PBEsol gives MnAl (Pm-3m) (+3% shear strain between [110] and [001]) a mean distance to the nearest neighbour of 2.489 Å, a shortest distance from Mn to its first shell of neighbours of 2.489 Å and a longest distance from Mn to its first shell of neighbours of 2.560 Å.
r2SCAN gives Ba2ZrSnO6 (P4/mmm) (+1% uniaxial strain along [100], other dimensions held) a mean distance to the nearest neighbour of 2.250 Å, a shortest distance from Ba to its first shell of neighbours of 2.924 Å and a longest distance from Ba to its first shell of neighbours of 2.983 Å.
PBEsol predicts that As3 Ga5 In1 Sb3 (Cm) ([100], [010] shear strain component = +2.25%) has a mean distance to the nearest neighbour of 2.519 Å, a shortest distance from Ga to its first shell of neighbours of 2.443 Å and a longest distance from Ga to its first shell of neighbours of 2.680 Å.
PBEsol predicts that Li2AgHF2 (P-3m1) (-2.25% biaxial strain in the (0001) plane, other dimensions held) has a mean distance to the nearest neighbour of 2.054 Å, a shortest distance from H to its first shell of neighbours of 2.017 Å and a longest distance from H to its first shell of neighbours of 2.017 Å.
PBEsol gives RuCrCN (P-6m2) (on the lattice of RuMoCN) (remark: doubtful) a mean distance to the nearest neighbour of 2.101 Å and a mean distance from the Cr site to its 6 nearest neighbours of 2.078 Å.
PBEsol gives Al1 Cu1 Ga1 (Fmmm) (+3% biaxial (001) strain at constant perpendicular cell length) a mean distance to the nearest neighbour of 2.580 Å, a shortest distance from Ga to its first shell of neighbours of 2.641 Å and a longest distance from Ga to its first shell of neighbours of 3.267 Å.
PBEsol predicts that barium indium oxide (Ima2) (uniaxial ε_[100] = +2%, ε⊥ = 0) has a mean distance to the nearest neighbour of 2.222 Å, a shortest distance from In to its first shell of neighbours of 2.060 Å and a longest distance from In to its first shell of neighbours of 2.349 Å.
rev-vdW-DF2 predicts that Al1 Nb1 Te4 (I222) ([010], [001] shear strain component = +2.25%) has a mean distance to the nearest neighbour of 2.639 Å, a shortest distance from Nb to its first shell of neighbours of 2.633 Å and a longest distance from Nb to its first shell of neighbours of 2.636 Å.
PBEsol predicts that oxovanadium(V) phosphate (C2/m) ([010], [100] shear strain component = +4.5%) has a mean distance to the nearest neighbour of 1.551 Å, a shortest distance from O to its first shell of neighbours of 1.540 Å and a longest distance from O to its first shell of neighbours of 1.567 Å.
PBE predicts that a two-dimensional crystal of In1 Sb1 Se1 Te2 (in-plane strain: +6%, biaxial) has a mean distance to the nearest neighbour of 2.983 Å, a height between the outermost atoms of 6.507 Å, a shortest distance from Se to its first shell of neighbours of 2.897 Å and a longest distance from Se to its first shell of neighbours of 2.897 Å.
PBE gives Cd1 Hg1 Ti2 (Fm-3m) (with the lattice vectors of Mn2HgCd) a mean distance to the nearest neighbour of 2.852 Å and a mean distance from the Ti site to its 8 nearest neighbours of 2.852 Å.
r2SCAN gives defect chalcopyrite zinc indium selenide (+2.25% biaxial (001) strain at constant perpendicular cell length) a mean distance to the nearest neighbour of 2.532 Å, a shortest distance from Zn to its first shell of neighbours of 2.496 Å and a longest distance from Zn to its first shell of neighbours of 2.496 Å.
PBE predicts that Ni1 Pt1 Se2 (P-3m1) (with the lattice vectors of ZnPtSe2) has a mean distance to the nearest neighbour of 2.690 Å and a mean distance from the Ni site to its 8 nearest neighbours of 2.708 Å.
PBE predicts that hafnium(IV) silicate (P-4m2) (20 GPa) (remark: doubtful) has a mean distance to the nearest neighbour of 1.863 Å.
PBEsol gives a sheet of HfS2 (+3% uniaxial strain in its plane, at right angles to a shortest lattice vector) a mean distance to the nearest neighbour of 2.534 Å, a height between the outermost atoms of 2.859 Å, a shortest distance from Hf to its first shell of neighbours of 2.534 Å, a longest distance from Hf to its first shell of neighbours of 2.559 Å and a transverse strain in the plane of -0.483 %.
PBE gives Co1 Ge1 Ni1 Si1 (P2_1) (uniaxial ε_[100] = +2.4%, ε⊥ = 0) a mean distance to the nearest neighbour of 2.361 Å, a shortest distance from Co to its first shell of neighbours of 2.317 Å and a longest distance from Co to its first shell of neighbours of 2.905 Å.
PBEsol predicts that Fe6 Pd1 Pt1 (P4/mmm) ([100], [001] shear strain component = +1.2%) has a mean distance to the nearest neighbour of 2.581 Å, a shortest distance from Pt to its first shell of neighbours of 2.584 Å and a longest distance from Pt to its first shell of neighbours of 2.614 Å.
PBEsol predicts that a two-dimensional crystal of Bi1 S4 Sb1 Sn1 has a mean distance to the nearest neighbour of 2.756 Å, a height between the outermost atoms of 9.896 Å, a lattice constant a of 3.957 Å and a mean distance from the S site to its first shell of neighbours of 2.822 Å.
PBEsol predicts that Hg4 Se1 Sn1 Te4 (R3m) (with the lattice vectors of Pb4SnSeTe4) has a mean distance to the nearest neighbour of 2.926 Å and a mean distance from the Hg site to its 6 nearest neighbours of 3.195 Å.
PBEsol predicts that Ag1 Mg1 Ni1 Y2 (Cmmm) (+4.5% biaxial (100) strain at constant perpendicular cell length) has a mean distance to the nearest neighbour of 2.833 Å, a shortest distance from Ni to its first shell of neighbours of 2.524 Å and a longest distance from Ni to its first shell of neighbours of 3.234 Å.
PBEsol predicts that a two-dimensional crystal of Pt3 Se4 Te2 (in-plane strain: +2%, biaxial) has a mean distance to the nearest neighbour of 2.583 Å, a height between the outermost atoms of 12.19 Å, a shortest distance from Te to its first shell of neighbours of 2.626 Å and a longest distance from Te to its first shell of neighbours of 2.642 Å.
PBE gives lanthanum scandium oxide (P3m1) (with the lattice vectors of LaYO3) a mean distance to the nearest neighbour of 2.208 Å and a mean distance from the Sc site to its 4 nearest neighbours of 2.142 Å.
PBEsol predicts that Al2 Ca1 Ga2 (Imm2) (with the lattice vectors of SrGa2Al2) has a mean distance to the nearest neighbour of 2.730 Å and a mean distance from the Ca site to its 16 nearest neighbours of 3.438 Å.
PBEsol gives Ga2 Ge1 Sn1 Ti2 (P4mm) (-3.6% biaxial (001) strain at constant perpendicular cell length) a mean distance to the nearest neighbour of 2.607 Å, a shortest distance from Sn to its first shell of neighbours of 2.563 Å and a longest distance from Sn to its first shell of neighbours of 2.841 Å.